First-principles data

At the DFT-LDA level, WO2F2 in No. 26 shows an average electron effective mass of 0.63 m_0. According to GGA-PBEsol, Zr3HfO8 in Amm2 (+1.5% biaxial strain in the (001) plane, other dimensions held) has an average nearest-neighbor distance of 2.083 Å, a shortest O–X distance (X in the first shell) of 2.073 Å and a first-shell O bond distance (max.) of 2.091 Å.